Calculated properties

monoclinic hafnium dioxide, +2.4% biaxial strain in the (001) plane, other dimensions held
functional: DFT (PBEsol)
electron effective mass: 1.40 m_e

MgCd2SnO4 (space group Amm2), -1% uniaxial strain along [010]
functional: optB86b-vdW
electron effective mass: 0.34 m_e

Zn2SeTe (space group P3m1), -1.2% uniaxial strain along [0001]
functional: DFT (r2SCAN)
electron effective mass: 0.13 m_e

In2MoO6 (space group P-31m)
functional: DFT (PBEsol)
remark: doubtful
electron effective mass: 1.09 m_e

macedonite (lead titanium oxide), -1% biaxial strain in the (110) plane
functional: DFT (PBEsol)
remark: doubtful
electron effective mass: 0.80 m_e

CaPbZr2O6 (space group I-42m), on the lattice of SrPbZr2O6
functional: revTPSS
remark: doubtful
electron effective mass: 0.49 m_e

monoclinic InGaO3, +1.5% biaxial strain in the (001) plane
functional: DFT (PBEsol)
electron effective mass: 0.20 m_e

Sn2SiS4 (space group P2_1/c)
functional: DFT (r2SCAN)
electron effective mass: 0.77 m_e